Simulation summary

Task: estimate the HSE06 result for a neutral P vacancy in CaPt4P2 in P42/mnm (28-atom cell).
Answer: DOS within ~0.4 eV of EF 0.343 states/eV per atom

Q: What does optB88-vdW give for a neutral P-on-Pd antisite (site 2 of 2) in CaPd2P2 in P2/m (30-atom cell)?
A: The DOS within ~0.4 eV of EF is 0.354 states/eV per atom.

Task: estimate the TM result for germanium-site bismuth in Ta3GeN in Cmcm (1 of 6 replaced).
Answer: DOS within ~0.4 eV of EF 0.436 states/eV per atom

Task: estimate the PBEsol result for Sn substituting for In in MgZr4InC2 in P-6m2 (1 in 4).
Answer: DOS within ~0.4 eV of EF 0.543 states/eV per atom

Task: estimate the PBEsol result for Ba4Ir2O9 in P-3m1.
Answer: DOS within ~0.4 eV of EF 0.488 states/eV per atom, DOS spin polarization near EF -5.01 % and largest on-site spin moment 1.010 μ_B

Task: estimate the LDA result for Y2CoNi4Ge3 in P-4m2.
Answer: DOS within ~0.4 eV of EF 0.857 states/eV per atom, DOS spin polarization near EF -18.84 % and largest on-site spin moment 1.387 μ_B

Task: estimate the HSE06 result for a neutral aluminum monovacancy (next to 6 Al, 2 Au and 6 Pd) in Pd5AuAl6 in P2/m (24 atoms/cell).
Answer: DOS within ~0.4 eV of EF 0.267 states/eV per atom

Q: What does HSE06 give for a neutral palladium monovacancy in PdZn3 in C2/m (32 atoms/cell)?
A: The DOS within ~0.4 eV of EF is 0.247 states/eV per atom.

Q: What does r2SCAN give for oxygen-site chlorine in anti-ThCr2Si2-type La2BiO2 (1 of 10 replaced) (remark: doubtful: the average over energy may be far from the value at the Fermi level itself, and can even change the other way)?
A: The DOS within ~0.4 eV of EF is 0.139 states/eV per atom.

Q: What does PBEsol give for Ti2NbAl3 in Cmmm?
A: The DOS within ~0.4 eV of EF is 0.698 states/eV per atom.

Q: What does r2SCAN+rVV10 give for Ti3NbCo8 in Cm?
A: The DOS within ~0.4 eV of EF is 1.321 states/eV per atom.

Q: What does HISS give for Mo2As3 in C2/m?
A: The DOS within ~0.4 eV of EF is 0.220 states/eV per atom.

Q: What does PBEsol give for ThCuAsO in P4/nmm?
A: The DOS within ~0.4 eV of EF is 0.059 states/eV per atom.

Q: What does HISS give for oxygen-site hydrogen (4-fold site) in Ti4O5 in I4/m (1 of 20 replaced)?
A: The DOS within ~0.4 eV of EF is 0.182 states/eV per atom.

Task: estimate the r2SCAN result for scandium-site hafnium in NiAs-type scandium monotelluride in P63/mmc (1 of 24 replaced).
Answer: DOS within ~0.4 eV of EF 0.757 states/eV per atom

Task: estimate the LDA result for tungsten-site tantalum (site 5 of 5) in W5MoN6 in P3m1 (1 of 20 replaced).
Answer: DOS within ~0.4 eV of EF 0.664 states/eV per atom